Calculated properties

| Crystal | Case | Theory | Remark | Result |
|---|---|---|---|---|
| tetragonal PbTiO3(001) thin film (space group P4mm) with aluminum (001) top and bottom electrodes shorted together | 17 cation planes thick, ending in TiO2, fcc Al strained to fit the film, abrupt single-domain model | PBEsol on r²SCAN+rVV10 geometries | the same calculation in r2SCAN+rVV10 missed its lab check; sensitive to the k-mesh; carriers spilled into the film in r2SCAN+rVV10, so barriers and fields reflect a pinned band edge, not the interface; includes any change in the interface's bonding | Φ_n(P away from electrode) − Φ_n(P toward electrode) 0.18 eV |
| shorted metal-ferroelectric-metal structure of Pca2_1 Hf0.5Zr0.5O2(001) with W(110) as top and bottom electrodes | film: 6 cation layers, ordered alloy, single domain, electrodes: BCC W strained to film, interfaces: abrupt, polarization reference: cubic fluorite | LDA on r²SCAN+rVV10 geometries | the same calculation in r2SCAN+rVV10 missed its lab check; the film is so thin that its interfaces distort its middle; includes any change in the interface's bonding | Φ_n(P away from electrode) − Φ_n(P toward electrode) -0.21 eV |
| a shorted capacitor of polar (Pca21) Hf0.5Zr0.5O2 (111) between Ru(0001) electrodes | 6 cation planes thick, ordered alloy, hcp Ru strained to fit the film, abrupt single-domain model, polarization counted from cubic fluorite, with 1/2 O removed and 1/2 N added for each outermost cation at its top interface, at the bottom electrode | PBEsol on r²SCAN+rVV10 geometries | the same calculation in r2SCAN+rVV10 missed its lab check; includes any change in the interface's bonding | Φ_n(P away from electrode) − Φ_n(P toward electrode) -0.24 eV |
| shorted metal-ferroelectric-metal structure of Pca2_1 Hf0.5Zr0.5O2(001) with Mo(111) as top and bottom electrodes | film: 8 cation layers, ordered alloy, single domain, electrodes: BCC Mo strained to film, interfaces: abrupt, polarization reference: cubic fluorite | r²SCAN+rVV10 | this method missed its lab check; the electrode is strained by up to 6.3%; an electrode reconstructed; includes any change in the interface's bonding | Φ_n(P away from electrode) − Φ_n(P toward electrode) -0.79 eV; Φ_n(P away from electrode) − Φ_n(P toward electrode), scaled to a thick film -0.65 eV; effective screening length λ_eff -0.052 Å |
| shorted metal-ferroelectric-metal structure of Pca2_1 HfO2(001) with N-terminated TaN(111) as top and bottom electrodes | thickness: 8 cation planes, electrodes: TaN (B1) strained to the film, model: abrupt single-domain, P reference: cubic fluorite | PBEsol on r²SCAN+rVV10 geometries | the same calculation in r2SCAN+rVV10 missed its lab check; an electrode reconstructed; includes any change in the interface's bonding | Φ_n(P away from electrode) − Φ_n(P toward electrode) -1.41 eV |
| tetragonal (P4mm) BaTiO3(001) sandwiched between RuO2-terminated SrRuO3(001) electrodes under short-circuit conditions | 17 cation planes thick, ending in BaO, cubic perovskite SrRuO3 strained to fit the film, abrupt single-domain model, with Ca in place of all the outermost cations at its top interface, at the bottom electrode | TASK on r²SCAN+rVV10 geometries | the same calculation in r2SCAN+rVV10 missed its lab check; sensitive to spin; a band edge is near the Fermi level in r2SCAN+rVV10, so carriers may spill into the film; includes any change in the interface's bonding | Φ_n(P away from electrode) − Φ_n(P toward electrode) 0.90 eV |
| tetragonal BaTiO3(001) thin film (space group P4mm) with iron (001) top and bottom electrodes shorted together | single-domain BaO-terminated slab, 17 cation layers thick, bcc Fe constrained to the slab's in-plane lattice, abrupt contacts | r²SCAN+rVV10 | this method missed its lab check; sensitive to the k-mesh; carriers spilled into the film in r2SCAN+rVV10, so barriers and fields reflect a pinned band edge, not the interface; includes any change in the interface's bonding | Φ_n(P away from electrode) − Φ_n(P toward electrode) -0.03 eV; Φ_n(P away from electrode) − Φ_n(P toward electrode), scaled to a thick film -0.04 eV; effective screening length λ_eff -0.005 Å |
| short-circuited Rh(111)/HfO2(111)/Rh(111) capacitor with the film in the ferroelectric Pca2_1 phase | single-domain film of 6 cation layers, sharp interfaces, fcc Rh electrodes strained to the film lattice, P relative to cubic fluorite | r²SCAN+rVV10 | this method missed its lab check; includes any change in the interface's bonding | Φ_n(P away from electrode) − Φ_n(P toward electrode) -0.10 eV; Φ_n(P away from electrode) − Φ_n(P toward electrode), scaled to a thick film -0.10 eV; effective screening length λ_eff -0.013 Å |
| short-circuited NbN(111)/Al0.75Y0.25N(0001)/NbN(111) capacitor with a wurtzite film and N-terminated electrodes | 8 cation layers, ordered alloy whose minority cations form zigzag chains, rocksalt NbN pseudomorphic to the film, single ferroelectric domain, abrupt junctions | PBEsol on r²SCAN+rVV10 geometries | the same calculation in r2SCAN+rVV10 missed its lab check; the electrode is strained by up to 7.4%; an electrode reconstructed; includes any change in the interface's bonding | Φ_n(P away from electrode) − Φ_n(P toward electrode) 0.29 eV |
| a shorted capacitor of polar (Pca21) Hf0.5Zr0.5O2 (001) between Zr-ended ZrN(111) electrodes | 8 cation planes thick, ordered alloy, rock-salt ZrN strained to fit the film, abrupt single-domain model, polarization counted from cubic fluorite | TASK on r²SCAN+rVV10 geometries | the same calculation in r2SCAN+rVV10 missed its lab check; the electrode is strained by up to 6.7%; a band edge is near the Fermi level in r2SCAN+rVV10, so carriers may spill into the film; includes any change in the interface's bonding | Φ_n(P away from electrode) − Φ_n(P toward electrode) 0.97 eV |
| Pca2_1 HfO2(001) ferroelectric capacitor with RhAl(110) top and bottom electrodes in short circuit | t_FE = 8 cation layers, RhAl (CsCl type) strained to the FE, abrupt interfaces, single domain, P referenced to Fm-3m fluorite | PBEsol on r²SCAN+rVV10 geometries | the same calculation in r2SCAN+rVV10 missed its lab check; includes any change in the interface's bonding | Φ_n(P away from electrode) − Φ_n(P toward electrode) -0.34 eV |
| metal–ferroelectric–metal stack (Pca2_1 Hf0.5Zr0.5O2 (001) film, NbN (001) electrodes, short-circuited) | ordered alloy, 8 cation layers thick, NbN (NaCl structure) strained to the film's in-plane lattice, single-domain state, abrupt interfaces, polarization zero at cubic fluorite | r²SCAN+rVV10 | this method missed its lab check; the electrode is strained by up to 6.6%; includes any change in the interface's bonding | Φ_n(P away from electrode) − Φ_n(P toward electrode) 0.81 eV; Φ_n(P away from electrode) − Φ_n(P toward electrode), scaled to a thick film 1.09 eV; effective screening length λ_eff 0.088 Å |
| short-circuited capacitor of tetragonal P4mm KNbO3(001) with TiC(001) electrodes | 16 cation planes thick, ending in NbO2 below and KO above, rock-salt TiC strained to fit the film, abrupt single-domain model, at the top electrode | RPBE on r²SCAN+rVV10 geometries | the same calculation in r2SCAN+rVV10 missed its lab check; the electrode is strained by up to 8.1%; sensitive to the k-mesh; carriers spilled into the film in r2SCAN+rVV10, so barriers and fields reflect a pinned band edge, not the interface; includes any change in the interface's bonding | Φ_n(P away from electrode) − Φ_n(P toward electrode) 0.64 eV |
| a shorted capacitor of tetragonal (P4mm) PbTiO3 (001) between SrO-ended SrRuO3(001) electrodes | 25 cation planes thick, ending in TiO2, cubic perovskite SrRuO3 strained to fit the film, abrupt single-domain model | r²SCAN+rVV10 | this method missed its lab check; sensitive to spin; carriers spilled into the film in r2SCAN+rVV10, so barriers and fields reflect a pinned band edge, not the interface; includes any change in the interface's bonding | Φ_n(P away from electrode) − Φ_n(P toward electrode) 2.05 eV; Φ_n(P away from electrode) − Φ_n(P toward electrode), scaled to a thick film 3.16 eV; effective screening length λ_eff 0.152 Å |
| shorted metal-ferroelectric-metal structure of Pca2_1 ZrO2(001) with Mo(110) as top and bottom electrodes | 6-cation-layer film, bcc-Mo strained to the film lattice, abrupt monodomain model, polarization referenced to the cubic fluorite phase | TASK on r²SCAN+rVV10 geometries | the same calculation in r2SCAN+rVV10 missed its lab check; the film is so thin that its interfaces distort its middle; includes any change in the interface's bonding | Φ_n(P away from electrode) − Φ_n(P toward electrode) 0.10 eV |
| tetragonal BaTiO3(001) thin film (space group P4mm) with platinum (001) top and bottom electrodes shorted together | 17 cation layers, BaO-terminated, -2% biaxial strain, fcc Pt strained to match the film, abrupt interfaces, single domain | PBEsol on r²SCAN+rVV10 geometries | the same calculation in r2SCAN+rVV10 missed its lab check; a band edge may be pinned at the Fermi level; includes any change in the interface's bonding | Φ_n(P away from electrode) − Φ_n(P toward electrode) -0.43 eV |
| a shorted capacitor of tetragonal (P4mm) BaTiO3 (001) between Co-ended CoAl(001) electrodes | 17 cation planes thick, ending in BaO, CsCl-type CoAl strained to fit the film, abrupt single-domain model | r²SCAN+rVV10 | this method missed its lab check; sensitive to spin; carriers spilled into the film in r2SCAN+rVV10, so barriers and fields reflect a pinned band edge, not the interface; includes any change in the interface's bonding | Φ_n(P away from electrode) − Φ_n(P toward electrode) 0.76 eV; Φ_n(P away from electrode) − Φ_n(P toward electrode), scaled to a thick film 1.06 eV; effective screening length λ_eff 0.137 Å |
| w-GaN(0001) capacitor (Al(111) electrodes, shorted, V = 0) | 8 cation planes thick, fcc Al strained to fit the film, single domain | PBEsol on r²SCAN+rVV10 geometries | the same calculation in r2SCAN+rVV10 missed its lab check; an electrode reconstructed; an interface reacted; sensitive to the k-mesh; includes any change in the interface's bonding | Φ_n(P away from electrode) − Φ_n(P toward electrode) -0.15 eV |
| short-circuited TaN(111)/Al0.75Sc0.25N(0001)/TaN(111) capacitor with a wurtzite film and N-terminated electrodes | 8 cation layers, ordered alloy whose minority cations form zigzag chains, rocksalt TaN pseudomorphic to the film, single ferroelectric domain, abrupt junctions | LDA on r²SCAN+rVV10 geometries | the same calculation in r2SCAN+rVV10 missed its lab check; an electrode reconstructed; includes any change in the interface's bonding | Φ_n(P away from electrode) − Φ_n(P toward electrode) -0.38 eV |
| w-Al0.67Sc0.33N(0001) capacitor (Al(111) electrodes, shorted, V = 0) | 8 cation planes thick, ordered alloy with zigzag chains of the rarer cation, fcc Al strained to fit the film, abrupt single-domain model, with 1 N added for each outermost cation at its top interface, at the bottom electrode | PBEsol with a finer k-mesh on r²SCAN+rVV10 geometries | the same calculation in r2SCAN+rVV10 missed its lab check; an electrode reconstructed; a band edge is near the Fermi level in r2SCAN+rVV10, so carriers may spill into the film; includes any change in the interface's bonding | Φ_n(P away from electrode) − Φ_n(P toward electrode) -0.27 eV |
| a shorted capacitor of wurtzite AlN (0001) between IrAl(110) electrodes | 8 cation planes thick, CsCl-type IrAl strained to fit the film, abrupt single-domain model | TASK on r²SCAN+rVV10 geometries | the same calculation in r2SCAN+rVV10 missed its lab check; the electrode is strained by up to 5.8%; sensitive to the k-mesh; includes any change in the interface's bonding | Φ_n(P away from electrode) − Φ_n(P toward electrode) -0.05 eV |
| a shorted capacitor of tetragonal (P4mm) PbZr0.5Ti0.5O3 (001) between IrO2-ended SrIrO3(001) electrodes | 17 cation planes thick, ending in PbO, ordered alloy, cubic perovskite SrIrO3 strained to fit the film, abrupt single-domain model | TASK on r²SCAN+rVV10 geometries | the same calculation in r2SCAN+rVV10 missed its lab check; sensitive to spin; includes any change in the interface's bonding | Φ_n(P away from electrode) − Φ_n(P toward electrode) 1.38 eV |
| short-circuited capacitor of tetragonal P4mm PbTiO3(001) with TiN(001) electrodes | 17 cation planes thick, ending in PbO, rock-salt TiN strained to fit the film, abrupt single-domain model | TASK on r²SCAN+rVV10 geometries | the same calculation in r2SCAN+rVV10 missed its lab check; the electrode is strained by up to 8.1%; carriers spilled into the film in r2SCAN+rVV10, so barriers and fields reflect a pinned band edge, not the interface; includes any change in the interface's bonding | Φ_n(P away from electrode) − Φ_n(P toward electrode) -0.07 eV |
| tetragonal PbTiO3(001) thin film (space group P4mm) with palladium (001) top and bottom electrodes shorted together | 16 cation planes thick, ending in TiO2 below and PbO above, fcc Pd strained to fit the film, abrupt single-domain model, at the bottom electrode | RPBE on r²SCAN+rVV10 geometries | the same calculation in r2SCAN+rVV10 missed its lab check; carriers spilled into the film in r2SCAN+rVV10, so barriers and fields reflect a pinned band edge, not the interface; includes any change in the interface's bonding | Φ_n(P away from electrode) − Φ_n(P toward electrode) 1.09 eV |
| a shorted capacitor of polar (Pca21) Hf0.5Zr0.5O2 (001) between TaN(001) electrodes | 8 cation planes thick, ordered alloy, rock-salt TaN strained to fit the film, abrupt single-domain model, polarization counted from cubic fluorite | TASK on r²SCAN+rVV10 geometries | the same calculation in r2SCAN+rVV10 missed its lab check; the electrode is strained by up to 6.9%; includes any change in the interface's bonding | Φ_n(P away from electrode) − Φ_n(P toward electrode) 0.45 eV |
| shorted metal-ferroelectric-metal structure of Pca2_1 ZrO2(001) with W(110) as top and bottom electrodes | 6-cation-layer film, bcc-W strained to the film lattice, abrupt monodomain model, polarization referenced to the cubic fluorite phase | r²SCAN+rVV10 | this method missed its lab check; the film is so thin that its interfaces distort its middle; includes any change in the interface's bonding | Φ_n(P away from electrode) − Φ_n(P toward electrode) -0.15 eV; Φ_n(P away from electrode) − Φ_n(P toward electrode), scaled to a thick film -0.14 eV; effective screening length λ_eff -0.012 Å |
| a shorted capacitor of wurtzite Al0.67Sc0.33N (0001) between Ti-ended TiN(111) electrodes | 8 cation planes thick, ordered alloy with zigzag chains of the rarer cation, rock-salt TiN strained to fit the film, abrupt single-domain model, with 1 N added for each outermost cation at its top interface, at the top electrode | PBEsol with a finer k-mesh on r²SCAN+rVV10 geometries | the same calculation in r2SCAN+rVV10 missed its lab check; the electrode is strained by up to 5.6%; an electrode reconstructed; includes any change in the interface's bonding | Φ_n(P away from electrode) − Φ_n(P toward electrode) 0.05 eV |
| tetragonal (P4mm) PbZr0.5Ti0.5O3(001) sandwiched between RuO2-terminated SrRuO3(001) electrodes under short-circuit conditions | 17 cation planes thick, ending in PbO, ordered alloy, cubic perovskite SrRuO3 strained to fit the film, abrupt single-domain model | PBEsol on r²SCAN+rVV10 geometries | the same calculation in r2SCAN+rVV10 missed its lab check; sensitive to spin; includes any change in the interface's bonding | Φ_n(P away from electrode) − Φ_n(P toward electrode) 1.05 eV |
| w-Al0.75Sc0.25N(0001) capacitor (W(110) electrodes, shorted, V = 0) | t = 8 cation layers, ordered zigzag chains of minority cations, bcc W strained to film, monodomain, abrupt interfaces | r²SCAN+rVV10 | this method missed its lab check; the electrode is strained by up to 6.7%; includes any change in the interface's bonding | Φ_n(P away from electrode) − Φ_n(P toward electrode) -0.90 eV; Φ_n(P away from electrode) − Φ_n(P toward electrode), scaled to a thick film -0.86 eV; effective screening length λ_eff -0.032 Å |
| a shorted capacitor of polar (Pca21) HfO2 (001) between N-ended NbN(111) electrodes | 8 cation planes thick, rock-salt NbN strained to fit the film, abrupt single-domain model, polarization counted from cubic fluorite | RPBE on r²SCAN+rVV10 geometries | the same calculation in r2SCAN+rVV10 missed its lab check; an electrode reconstructed; includes any change in the interface's bonding | Φ_n(P away from electrode) − Φ_n(P toward electrode) -0.95 eV |
| w-GaN(0001) capacitor (Ag(111) electrodes, shorted, V = 0) | 8 cation layers thick, fcc Ag strained to match the film, abrupt interfaces, single domain | RPBE on r²SCAN+rVV10 geometries | the same calculation in r2SCAN+rVV10 missed its lab check; includes any change in the interface's bonding | Φ_n(P away from electrode) − Φ_n(P toward electrode) 0.82 eV |
| a shorted capacitor of wurtzite Al0.67Sc0.33N (0001) between Pt(111) electrodes | 10 cation planes thick, ordered alloy with zigzag chains of the rarer cation, fcc Pt strained to fit the film, abrupt single-domain model | PBEsol with a finer k-mesh on r²SCAN+rVV10 geometries | the same calculation in r2SCAN+rVV10 missed its lab check; includes any change in the interface's bonding | Φ_n(P away from electrode) − Φ_n(P toward electrode) -0.30 eV |